Computed values

At the optB88-vdW level, a Sn dopant on a Ga site in MAX-phase Ta₂GaC (site fraction 1/8) shows a density of states within about 0.4 eV of the Fermi level of 0.381 states/eV per atom.

At the optB86b-vdW level, a Bi dopant on a Mn site in Ge₂MnTe₄ (R3̄m) (site fraction 1/4) shows a density of states within about 0.4 eV of the Fermi level of 0.430 states/eV per atom, a spin polarisation near the Fermi level of 31.95 %, a net spin moment of the cell of 9.641 μB and a largest spin moment on one atom of 3.483 μB.

At the GAM level, a neutral Ti vacancy in TiCu3S4 (P-43m) (32-atom cell) shows a density of states within about 0.4 eV of the Fermi level of 0.678 states/eV per atom.

At the DFT-PBEsol level, Yb4Ni8Sn3Pb (P4/mmm) (remark: doubtful: the average over energy may be far from the value at the Fermi level itself, and can even change the other way) shows a density of states within about 0.4 eV of the Fermi level of 3.640 states/eV per atom.

According to DFT (r2SCAN), SrFeRhP₂ (I4̄m2) has a density of states within about 0.4 eV of the Fermi level of 0.397 states/eV per atom, a shear modulus (Hill average) of 53.91 GPa, a Young's modulus (Hill average) of 136.7 GPa, an elastic constant C11 of 228.9 GPa, an elastic constant C12 of 80.48 GPa and an elastic constant C13 of 54.93 GPa.

According to LAK, a Ge dopant on a Si site in Ti₂VSi₂ (P4/mbm) (site fraction 1/12) has a density of states within about 0.4 eV of the Fermi level of 0.535 states/eV per atom.

According to SG4, a neutral vacant Sn site (site 1 of 3) in Ca₂RhIr₃Sn₄ (P4̄m2) (30 atoms/cell) has a density of states within about 0.4 eV of the Fermi level of 0.491 states/eV per atom.

At the SG4 level, P substituting for C (site 1 of 2) in Nb2VCN2 (Pm) (1 in 4) shows a density of states within about 0.4 eV of the Fermi level of 0.467 states/eV per atom.

At the rev-vdW-DF2 level, BaAgBi (P6̄m2) (remark: doubtful) shows a density of states within about 0.4 eV of the Fermi level of 0.271 states/eV per atom.

At the optPBE-vdW level, Nb₂Au (P4/nmm) shows a density of states within about 0.4 eV of the Fermi level of 0.848 states/eV per atom.

At the DFT (r2SCAN) level, a neutral vacant Ni site (12-fold site) in Ni₅InTe (P4/mmm) (28 atoms/cell) shows a density of states within about 0.4 eV of the Fermi level of 0.575 states/eV per atom.

According to DFT (LDA), Y₂Sc₄Ge₃O₂ (I4/mmm) has a density of states within about 0.4 eV of the Fermi level of 0.524 states/eV per atom.

According to DFT-PBEsol, an Au dopant on a Cu site in Sc₃Cu₃SiGe₂ (P31m) (site fraction 1/9) has a density of states within about 0.4 eV of the Fermi level of 0.251 states/eV per atom.

According to DFT (r2SCAN), Ti₃Cu₂Ga (P4/mmm) has a density of states within about 0.4 eV of the Fermi level of 0.978 states/eV per atom.

At the r2SCAN+rVV10 level, neutral interstitial C in Ni₃Fe (Cm) (32 atoms/cell) shows a density of states within about 0.4 eV of the Fermi level of 0.847 states/eV per atom, a spin polarisation near the Fermi level of -62.75 %, a net spin moment of the cell of 38.83 μB and a largest spin moment on one atom of 3.083 μB.

According to DFT-PBEsol, a neutral Si vacancy (next to 6 Ru and 3 Zr) in ZrRuSi (Cc) (36-atom cell) (remark: doubtful: the average over energy may be far from the value at the Fermi level itself, and can even change the other way) has a density of states within about 0.4 eV of the Fermi level of 0.433 states/eV per atom.